Within r2SCAN+rVV10, the reaction Si4H10(g) → Si2H5* + Si2H5* (dissociative adsorption; Si2H5 goes to the Si rest atom and Si2H5 to the Si adatom) at an adatom and the nearest rest atom (bare Si and bare Si) on 2×2 adatom structure of clean Si(111) (lateral cell area of 1.54 nm²) is found to have a Si-Si distance at the transition state (a bond that the reaction forms, shorter of two) of 2.83 Å, a Si-Si distance at the transition state (a bond that the reaction forms, longer of two) of 3.01 Å, a Si-Si distance at the transition state (a bond that the reaction breaks) of 2.47 Å and a lower bound on the transition state's imaginary frequency of 99 cm-1. Within B3LYP-D4/C-PCM, the second transition structure in the aqueous cleavage of the Ge-Si bond of GeH(SiH3)2-SiH3 (a cluster model of SiGe) by OH⁻ in the presence of N(CH3)4⁺ (3 further explicit waters, etchant at 1 mol/L, its parts already together, direct path with no adduct; at this point: H transfer) is found to have a Ge-Si distance (bond to the leaving group) of 4.132 Å and a magnitude of the imaginary frequency of 1218 cm-1. the reaction SiH3CH3* → CH3* + SiH3* on Si-terminated CoSi2(111) precovered with 3.4 (EtCp) per nm² (lateral cell area: 1.49 nm²) was studied in RPBE//rev-vdW-DF2 (remark: the layer has a lower arrangement that the search missed; only an estimate, as no saddle converged; the clean surface's cell may differ in width), where its energy of the transition state less that on the clean surface, both relative to the gas equals 1.95 eV. HCl* → Cl* + H* on Si-terminated NiSi2(111) with 10.4 Si/nm² preadsorbed (lateral cell area: 1.15 nm²) was studied in r2SCAN+rVV10//rev-vdW-DF2 (remark: not checked against measurements), where its reaction energy (each species adsorbed separately) equals -1.84 eV. the gas-phase dissociative electron attachment e⁻ + SnCl2(NEtMe) → SnCl(NEtMe) + Cl⁻ was studied in CCSD(T)//ωB97X-D3(BJ) (remark: not checked against measurements), where its thermochemical threshold energy at 0 K equals -1.42 eV. the homogeneous gas reaction in which SiH2Br2 and BH3 swap ligands to yield SiH3Br and BH2Br was studied in transition-state theory with Eckart tunneling on ωB97M-V//ωB97X-D3(BJ) (remark: not checked against measurements), where its log10 of the reaction probability per collision (100 °C, high-pressure limit) equals -10.7, its log10 of the reaction probability per collision (200 °C, high-pressure limit) equals -9.3, its log10 of the reaction probability per collision (300 °C, high-pressure limit) equals -8.5 and its log10 of the reaction probability per collision (400 °C, high-pressure limit) equals -7.8. Within ωB97M-V//r2SCAN+rVV10, the reaction GaI* + F* + HI(g) → GaI2* + HF(g) at the added Ga atom (originally bonded to 6 F) on GaF3 (01-12) with one GaF3 unit added (A = 2.01 nm² per surface cell) (remark: not checked against measurements) is found to have a reaction energy of the ligand's uptake of -0.35 eV. defect complex of an oxygen vacancy and an added hydrogen atom near the a-HfO2/a-SiO2 heterointerface (1.5 Å from interface 1 on the amorphous SiO2 side) was studied in HSE06 (remark: one site in one model; the defect moves or rebonds away from this site; includes a wider rearrangement of the stack; this method missed its lab check), where its transition level above valence band of amorphous HfO2 (+1/-1) equals 4.08 eV. the first intermediate in the aqueous cleavage of the Si-N bond of SiF3-N(CH3)SiH3 (a cluster model of SiCN) by acid hydrolysis with H3O⁺ (3 further explicit waters, etchant at 1 mol/L, associative path; at this point: adduct) was studied in ωB97M-V/SMD//B3LYP-D4, where its Si-N Wiberg bond order (bond to the leaving group) equals 0.73, its intrinsic atomic orbital charge on the central Si equals 1.99 e, its intrinsic atomic orbital charge on the leaving N equals -1.02 e and its Si-O Wiberg bond order (new bond) equals 0.35. The reaction Zn-O + NH3 → Zn-NH2 + H-O of one molecule with one Zn-O bond in amorphous-phase InGaZnO4 (at one 1.95 Å bond picked for a low transition state and for a low product, with the attacked Zn bonded to 4 O, and the leaving O to 2 Zn, 1 Ga and 1 In at angles of 90°, 104° and 157° to the bond) was studied in r2SCAN+rVV10 (remark: not checked against measurements; a learned potential made the glass; other bonds change too; the search is unsure in glasses with a metal), where its energy of the molecule beside the bond before it reacts (relative to the free gas and the empty glass) equals -0.87 eV. Within CCSD(T)//ωB97X-D3(BJ), the gas-phase dissociation Te(OiPr)2 → Te(OiPr) + OiPr (remark: not checked against measurements) is found to have a bond dissociation energy at 0 K of 2.59 eV. An In atom (bonded to 6 O; 3.97 Å from the defect) at interstitial H (charge -1; as H on metal; nearest metals Ga at 1.8 Å, In at 1.9 Å, Zn at 3.0 Å, In at 3.4 Å and In at 3.4 Å) in a-In–Ga–Zn–O with cation ratio In:Ga:Zn = 3:1:1 was studied in LAK on r2SCAN geometries (remark: such values missed their lab check, which had only other elements; a learned potential made the glass; usually not the lowest form at this charge), where its quadrupole coupling C_Q of ¹¹⁵In equals 116 MHz. Within RPBE, the gallium nitride GaN (space group F-43m, No. 216) (under (111)[1-10] shear, all other stress components relaxed) is found to have a true shear stress (at 38.5% shear strain) of 16.4 GPa, a true shear stress (at 40.2% shear strain) of 16.1 GPa and a true shear stress (at 42% shear strain) of 15.4 GPa. Within RPBE//rev-vdW-DF2, the reaction CH2NCH* → CHNCH* + H* on Pt(111) is found to have an activation barrier from the adsorbed reactant of 0.84 eV. Ir on Ge's site in rutile GeO2 (space group P42/mnm) (in its lowest form at each charge) was studied in r2SCAN (remark: not checked against measurements), where its transition level above valence band (+1/0) equals 0.85 eV, its pressure coefficient of the transition level's height above the valence band (+1/0) equals 1 meV/GPa and its pressure coefficient of the transition level's depth below the conduction band (+1/0) equals 50 meV/GPa. Within HSE06, the (Hf_Al + V_N) complex in wurtzite AlN (space group P6_3mc, No. 186) (charge 0, spin 1, about Cs symmetry, nucleus: Al with 3 N at 1.90 to 1.92 Å, 2.92 Å from the atom with the most spin, mean of 2 alike) (remark: the isotropic part lacks core polarization) is found to have a principal ²⁷Al hyperfine value (smallest in size) of 89.7 MHz, a principal ²⁷Al hyperfine value (middle in size) of 91.6 MHz and a principal ²⁷Al hyperfine value (largest in size) of 116 MHz. Within G0W0@ωB97X-D3(BJ)//ωB97X-D3(BJ), gaseous Ga(OMe) (name: methoxogallium) (remark: not checked against measurements) is found to have a binding energy of occupied level 2 (counted from the highest, with levels of like energy grouped) of 10.2 eV, a binding energy of occupied level 3 (counted from the highest, with levels of like energy grouped) of 10.9 eV, a binding energy of occupied level 4 (counted from the highest, with levels of like energy grouped) of 15.1 eV, a binding energy of occupied level 5 (counted from the highest, with levels of like energy grouped) of 15.8 eV, a binding energy of occupied level 6 (counted from the highest, with levels of like energy grouped) of 21.7 eV and a binding energy of occupied level 7 (counted from the highest, with levels of like energy grouped) of 26.0 eV. Within rev-vdW-DF2, Rh(CH2CHCH2)(CO) adsorbed on the Si-terminated (011) surface of MnP-type RhSi (axes b < a < c) with 6.3 Cl per nm² adsorbed beforehand (lateral cell area: 1.58 nm²) (remark: this method missed its lab check on clean surfaces) is found to have a formation energy (against Rh(s), CH4(g), H2O(g) and H2(g)) of 3.58 eV. Within harmonic transition-state theory on RPBE//rev-vdW-DF2, RhCl(CO)* → RhCl* + CO* on Rh(211) precovered with 15.0 O atoms/nm² (lateral cell area: 1.07 nm²) (remark: the surface itself rearranges; the layer rearranges into a higher form than its reference, and a lower one may exist; the search may have missed a lower arrangement of the layer) is found to have a log10 of the forward rate constant in s⁻¹ (200 °C) of -9.8, a log10 of the forward rate constant in s⁻¹ (300 °C) of -5.6 and a log10 of the forward rate constant in s⁻¹ (400 °C) of -2.6. Within PBEsol ΔSCF on r2SCAN+rVV10 geometries, a surface Zr atom (bonded to 6 O, and to O of the adsorbate; 1.1 Å below the adsorbate-free surface's top heavy atom; one of 3 alike) beside reacted Ti(OiPr)4 (split into C9H21O3Ti (on O and Zr) and C3H7O (on Zr)) on bare (-111) surface of monoclinic ZrO2 (surface coverage 0.56 nm⁻²) (remark: its lab check passed, but had no case like this; other products may be lower; less sure for a transition metal in a compound) is found to have a core-level Zr 3d5/2 binding-energy shift (relative to the substrate's own line) of -0.06 eV. An O atom (bonded to 1 In and 3 Zn; 3.56 Å from the defect) (the higher in coupling of 2 such) at interstitial H (charge -1; as a hydroxyl; nearest metals Zn at 2.3 Å, Zn at 2.6 Å, In at 2.7 Å, In at 2.9 Å and In at 2.9 Å) in a-In–Ga–Zn–O with cation ratio In:Ga:Zn = 5:1:6 was studied in LAK on r2SCAN geometries (remark: such values missed their lab check; a learned potential made the glass; it may ionize in a larger cell; metals trap two of the electrons, and in HSE06 such forms are almost never as stable as charge +1; includes a lasting rearrangement of the glass), where its quadrupole coupling C_Q of ¹⁷O equals -1.43 MHz. Within r2SCAN, Si on La's site next to interstitial O in hexagonal La2O3 (space group P-3m1) (charge -1, at a 4-fold site of O, C1 but nearly Cs symmetry, atom: the defect's Si, with 4 O as neighbours) (remark: the structure may be metastable in r2SCAN) is found to have an on-site force constant (stiffest axis, with all other atoms held) of 43.2 eV/Å², an on-site force constant (middle axis, with all other atoms held) of 36.5 eV/Å² and an on-site force constant (softest axis, with all other atoms held) of 36.0 eV/Å². Os on Hf's site in monoclinic HfO2 (space group P21/c) (charge 0, spin 1, about C1 symmetry) was studied in HSE06, where its net spin on all the Hf atoms equals 0.03 electrons, its net spin on all the O atoms equals 0.44 electrons and its net spin on all the Os atoms equals 1.53 electrons. Within r2SCAN, an O atom (bonded to 1 In, 1 Ga and 2 Zn; 3.47 Å from the defect) (the higher in coupling of 2 such) at an O vacancy with one H 3.6 Å away (charge -1; as H on metal; the missing O was bonded to 4 Zn; the metals nearest to the vacant site are Zn at 1.6 Å, In at 1.6 Å, Zn at 1.9 Å, Zn at 3.3 Å and Zn at 3.5 Å) in amorphous In-Ga-Zn oxide (In:Ga:Zn = 1:3:6) (remark: such values missed their lab check; a learned potential made the glass; metals trap two of the electrons, and in HSE06 such forms are almost never as stable as charge +1; the sign means little, as η is near 1) is found to have a quadrupole coupling C_Q of ¹⁷O of 3.05 MHz and a field-gradient asymmetry η of 0.96.